Computed values

compound & space group & method & calculated band gap [eV] \\
\hline
SrMgAu2 & Fm-3m & PBE & 0.0 \\
Al1 Be1 In1 S4 & #62 & DD-RSH-CAM with spin-orbit coupling & 3.1 \\
Cd1 Mg1 Te2 & #122 & r2SCAN+rVV10 & 2.1 \\
F3 Mo1 & #221 & HSE06 & 4.1 \\